{"compound": "Y6C2N", "space_group": "C2/m", "system": "(010) surface, 5.3 Å film", "method": "PBEsol", "surface energy σ [J m-2]": 1.51}
{"compound": "Co3Si", "space_group": "Pmmn", "system": "(100) surface, 4.0 Å film", "method": "LDA", "remark": "doubtful: it includes the strain energy of another functional's geometry", "surface energy σ [J m-2]": 3.05}
{"compound": "YNbSi", "space_group": "I4/mmm", "system": "(100) surface, 5.9 Å film", "method": "HISS", "remark": "doubtful: it includes the strain energy of another functional's geometry", "surface energy σ [J m-2]": 1.99}
{"compound": "VPd2Ag (110)", "space_group": "P4/mmm", "system": "9.8 Å thick layer", "method": "r2SCAN", "surface energy σ [J m-2]": 1.61}
{"compound": "Nb4W5 (100)", "space_group": "I4/mmm", "system": "9.6 Å thick layer", "method": "PET-OMat-S (machine-learned potential)", "surface energy σ [J m-2]": 3.35}
{"compound": "NiCuAl2 (11-20)", "space_group": "R3m", "system": "6.8 Å thick layer", "method": "r2SCAN", "surface energy σ [J m-2]": 1.43}
{"compound": "Mg2NiAg", "space_group": "Fm-3m", "system": "(110) surface, 4.5 Å film", "method": "PBEsol", "surface energy σ [J m-2]": 1.04}
{"compound": "AuSn2Sb (11-20)", "space_group": "R-3m", "system": "4.2 Å thick layer", "method": "TM", "remark": "doubtful: it includes the strain energy of another functional's geometry", "surface energy σ [J m-2]": 0.59}
{"compound": "Cd3ZnS3Te (010)", "space_group": "Cm", "system": "6.2 Å thick layer", "method": "HISS", "remark": "doubtful: it includes the strain energy of another functional's geometry", "surface energy σ [J m-2]": 0.31}
{"compound": "HfNb2Mo8 (001)", "space_group": "C2/m", "system": "6.9 Å thick layer", "method": "r2SCAN", "surface energy σ [J m-2]": 3.19}
{"compound": "Pt5NiGe3 (010)", "space_group": "Amm2", "system": "11.5 Å thick layer", "method": "PET-OMat-S (machine-learned potential)", "surface energy σ [J m-2]": 1.09}
{"compound": "BaCuCrAs2 (100)", "space_group": "I-4m2", "system": "6.1 Å thick layer", "method": "HSE06", "remark": "doubtful: it includes the strain energy of another functional's geometry", "surface energy σ [J m-2]": 0.95}
{"compound": "ZrCoNiSn (110)", "space_group": "F-43m", "system": "11.0 Å thick layer", "method": "HSE06", "remark": "doubtful: it includes the strain energy of another functional's geometry", "surface energy σ [J m-2]": 1.52}
{"compound": "Pt2Si3 (10-10)", "space_group": "P63/mmc", "system": "13.5 Å thick layer", "method": "PBEsol", "surface energy σ [J m-2]": 1.99}
{"compound": "SrRh2Ga2 (010)", "space_group": "Fddd", "system": "7.8 Å thick layer", "method": "vdW-DF-cx", "remark": "doubtful: it includes the strain energy of another functional's geometry", "surface energy σ [J m-2]": 1.54}
{"compound": "Rb2MgCl2Br2 (001)", "space_group": "I4/mmm", "system": "8.4 Å thick layer", "method": "SCAN", "remark": "doubtful: it includes the strain energy of another functional's geometry", "surface energy σ [J m-2]": 0.10}
{"compound": "heterogenite-3R (HCoO2)", "system": "(10-10) slab, 5.8 Å thick layer", "method": "TM", "remark": "doubtful: it includes the strain energy of another functional's geometry", "surface energy σ [J m-2]": 2.67}
{"compound": "CsK2OsO4 (100)", "space_group": "I-4m2", "system": "9.6 Å thick layer", "method": "r2SCAN", "surface energy σ [J m-2]": 0.40}
{"compound": "WTi2O6 (10-10)", "space_group": "P-31m", "system": "17.2 Å thick layer", "method": "PBEsol", "remark": "doubtful", "surface energy σ [J m-2]": 1.40}
{"compound": "Co3PtNi2", "space_group": "I41/amd", "system": "(001) surface, 10.5 Å film", "method": "EAM (force field)", "surface energy σ [J m-2]": 2.04}
{"compound": "CdSnAsSb (010)", "space_group": "Cc", "system": "17.9 Å thick layer", "method": "PBEsol+D3(BJ)", "remark": "doubtful: it includes the strain energy of another functional's geometry", "surface energy σ [J m-2]": 0.71}
{"compound": "Ti3VC2N2 (010)", "space_group": "C2/m", "system": "6.0 Å thick layer", "method": "r2SCAN", "surface energy σ [J m-2]": 3.03}
{"compound": "CaO2", "space_group": "Pna21", "system": "(010) surface, 7.2 Å film", "method": "HSE06", "surface energy σ [J m-2]": 1.23}
{"compound": "V2O3 (100)", "space_group": "C2/m", "system": "9.9 Å thick layer", "method": "HSE06", "remark": "doubtful: it includes the strain energy of another functional's geometry", "surface energy σ [J m-2]": 1.15}
{"compound": "La2SbO2 (101)", "space_group": "I4/mmm", "system": "3.8 Å thick layer", "method": "PET-MAD-S 1.6 (machine-learned potential)", "remark": "doubtful: the cells may differ in a second way, such as a distortion that only some of them made, so their differences needn't come from the stated change", "surface energy σ [J m-2]": 0.79}
{"compound": "Mg2Cd2S3Se (010)", "space_group": "Cm", "system": "4.1 Å thick layer", "method": "r2SCAN+D3(BJ)-ATM", "surface energy σ [J m-2]": 0.53}
{"compound": "Ta2WN3 (11-20)", "space_group": "P-6m2", "system": "8.7 Å thick layer", "method": "PBEsol", "surface energy σ [J m-2]": 2.70}
{"compound": "Nb4InTe4Se4", "space_group": "F-43m", "system": "(001) surface, 5.5 Å film", "method": "PET-MAD-S 1.6 (machine-learned potential)", "surface energy σ [J m-2]": 0.24}
{"compound": "Ti2Ta2Ru3Cu (11-20)", "space_group": "R3m", "system": "6.6 Å thick layer", "method": "MACE-MPA-0 (machine-learned potential)", "surface energy σ [J m-2]": 1.96}
{"compound": "LaO2 (010)", "space_group": "P-1", "system": "12.7 Å thick layer", "method": "PBEsol", "surface energy σ [J m-2]": 0.73}
{"compound": "La6CSb2 (111)", "space_group": "Fm-3m", "system": "17.3 Å thick layer", "method": "mBEEF", "remark": "doubtful: it includes the strain energy of another functional's geometry", "surface energy σ [J m-2]": 0.54}
{"compound": "MgPtIn (100)", "space_group": "I4mm", "system": "13.9 Å thick layer", "method": "PET-OMat-S (machine-learned potential)", "surface energy σ [J m-2]": 1.07}